Computed values

Task: estimate the HSE result for O vacancy near the amorphous Al2O3/amorphous InGaZnO4 interface (site in the amorphous Al2O3 film, 2.0 Å off interface 2, CN = 2 (Al)) (remark: one site in one model; one charge is only metastable; this method missed its lab check; includes rebonding).
Answer: vertical level above valence band of amorphous InGaZnO4 (charge 0 to +1) 1.29 eV, relaxation energy after the vertical transition (charge 0 to +1) 1.59 eV and mass-weighted displacement ΔQ between the charge states (+1/0) 4.2 amu^½ Å

Q: What does HSE give for oxygen vacancy near the a-SiO2/a-InGaZnO4 interface (model 2) (0.5 Å from interface 1 in a-InGaZnO4, coordinated by 1 In, 1 Si and 1 Zn) (remark: one site in one model; one charge is only metastable; the glass itself may hold the carrier; includes a wider rearrangement of the stack; not converged with the cell's size; a lower structure may be missing; this method missed its lab check; includes rebonding)?
A: The vertical level above valence band of amorphous InGaZnO4 (charge +1 to +2) is 1.21 eV, the relaxation energy after the vertical transition (charge +1 to +2) is 1.87 eV and the mass-weighted displacement ΔQ between the charge states (+2/+1) is 8.1 amu^½ Å.

Task: estimate the HSE result for an O vacancy near the interface of amorphous HfO2 on amorphous InGaZnO4 (6.3 Å into the amorphous InGaZnO4 from interface 1, at a site bonded to 2 Ga + 1 In) (remark: one site in one model; one charge is only metastable; the glass itself may hold the carrier; a nearby site is lower; a lower state of another sort isn't counted; not converged with the cell's size; a lower structure may be missing; this method missed its lab check; includes rebonding).
Answer: vertical level above valence band of amorphous InGaZnO4 (charge +1 to +2) 0.71 eV, relaxation energy after the vertical transition (charge +1 to +2) 2.50 eV and mass-weighted displacement ΔQ between the charge states (+2/+1) 26.9 amu^½ Å